Compound	System	Theory	Remark	Total energy relative to the wurtzite structure [meV per formula unit]
layered hexagonal (held flat) GaN with Li on 4.17% of the cation sites and Nb on 4.17% of the cation sites	stress-free, one quasi-random Ga44Li2Nb2N48 cell	r2SCAN+rVV10	not checked against measurements	382.7
B1-phase GaN with Zn occupying 16.7% and Sn occupying 16.7% of cation sites	stress-free, Ga32Zn8Sn8N48 SQS supercell, one configuration	GGA-PBEsol	the same calculation in r2SCAN+rVV10 missed its lab check	672.7